{"compound": "H3PO4-induced splitting of VO(OH)2-OVO(OH)2 (V2O5 model cluster) at its V–O bond under aqueous conditions", "system": "3 additional explicit H₂O, etchant at 1 mol L⁻¹, path starting with binding of the new group at the metal center", "method": "ωB97M-V/SMD//B3LYP-D4", "remark": "this method missed its lab check; the change with temperature is unreliable; the metal has fewer neighbors than in many solids, so may react far more easily than its film; the metal may hold too few waters; ωB97M-V's barriers on metals are below measured ones; forms with a further bridge, which can be much lower, were left out", "largest free energy barrier at 80 °C measured from the reactants or any preceding minimum [kJ mol⁻¹]": 62.2, "base-10 logarithm of the per-bond Eyring rate in s⁻¹ at 80 °C and an etchant concentration of 1 mol L⁻¹": 3.7, "largest free energy barrier at 160 °C measured from the reactants or any preceding minimum [kJ mol⁻¹]": 81.2, "base-10 logarithm of the per-bond Eyring rate in s⁻¹ at 160 °C and an etchant concentration of 1 mol L⁻¹": 3.2}
{"compound": "Σ15 (5-12)[11-2] symmetric tilt grain boundary in diamond-cubic Ge", "method": "HSE06", "remark": "from thin grains and few k-points, so it can be tenths of an eV off; may depend on the cell's size", "calculated Eg [eV]": 0.93, "highest occupied level relative to the bulk valence band maximum [eV]": -0.15, "lowest unoccupied state relative to the bulk CB minimum [eV]": 0.07}